Zr6RuSb2 (space group P-62m)
functional: r2SCAN
superconducting energy gap: 1.1 meV
relative spread of SC gap values: 42 %
London length λL: 92 nm
coherence length in the superconducting state: 27 nm
phonon-enhanced Sommerfeld coefficient: 38 mJ/(K² mol of formula units)
electronic density of states N(EF) for both spin directions: 0.92 per eV per atom

Ge4SeS3 (space group Pm), electrons
functional: r2SCAN + SOC
remark: The undoped crystal's own electrons and holes change the coefficient by 10 μV/K or more up to 10¹⁸ per cm³ at 900 K, and the second set's often at heavier doping and lower temperature too. Those values hang on the gap, and on giving electrons and holes the same relaxation time. r2SCAN usually makes a gap too narrow. HSE06 gives these bands a gap of 1.05 eV
maximum power factor divided by relaxation time at room temperature: 8.1 ×10¹⁰ W/(m K² s)
maximum power factor divided by relaxation time at 600 K: 26 ×10¹⁰ W/(m K² s)
maximum power factor divided by relaxation time at 900 K: 51 ×10¹⁰ W/(m K² s)